DFT results

[r2SCAN meta-GGA] Ca2NiPd (Fm-3m), on the lattice of Ca2PtPd: mean nearest-neighbour distance = 3.011 Å, average distance from the Ni site to its 8 nearest neighbors = 3.011 Å
[GGA-PBEsol] ZrTi2AgN (P4/mmm), +2% uniaxial strain along [110]: N(E) within ~0.2 eV of EF = 0.870 states/eV per atom, E_strain = 4.001 meV per atom, σ_uniaxial (tensile > 0) = 4.376 GPa
[DFT-LDA] RhAuNi2Ge2 (P4mm): theoretical band gap = 0.00 eV
[r2SCAN+SOC] CdGeP2 chalcopyrite: theoretical band gap = 1.25 eV; vs observed: band gap = 1.72 eV (chalcopyrite, 300 K, direct, undoped)
[DFT-LDA] Al4In2N5P (No. 156): ΔHf = -0.90 eV/atom
[GGA-PBEsol] CaIr2SiSn (No. 107): B0 = 124 GPa
[GW (G0W0@r2SCAN)] ZnHg2PbTe4 (No. 25): theoretical band gap = 0.87 eV
[MACE-MPA-0 (machine-learned potential)] NiNb (No. 63): polycrystalline shear modulus in the Voigt-Reuss-Hill approximation = 32.66 GPa, Hill-averaged Young's modulus = 92.16 GPa, Poisson's ratio νH in the Hill approximation = 0.411, polycrystalline longitudinal sound velocity = 5.014 km s⁻¹, polycrystalline transverse sound velocity = 1.950 km s⁻¹, Debye temperature from elastic constants = 268.9 K; vs observed: NiNb (amorphous): Young's modulus = 129.4 GPa